hafnium disilicide (HfSi2) (#63), C49 phase (c < a < b setting), uniaxial tension along [100], lateral stresses relaxed; r²SCAN (remark: past the first instability in r2SCAN); separation of the neighboring silicon atoms pulled apart most under tensile loading to 25% strain 2.870 Å
(101)[010] symmetric tilt grain boundary in C11b MoSi2, T = 0 K, tension along the boundary normal with fixed in-plane cell, 30-site bicrystal 3.2 Å wide at its narrowest, 15 Å boundary separation, cutoff 450 eV, ε referenced to the clean bicrystal's length; r²SCAN; Si–Si distance across the most strained bond at 0% strain 3.10 Å; radius of the largest cavity at a strain of 0%, from its centre to the nearest nucleus 2.1 Å